Calculated properties

PBE+D3(BJ) gives BeIBr (Ima2) a mean separation ⟨d⟩ between iodine and its 2 closest neighbors of 2.409 Å. GGA-PBE gives NbAsI (Cm) a mean separation ⟨d⟩ between iodine and its 2 closest neighbors of 2.838 Å.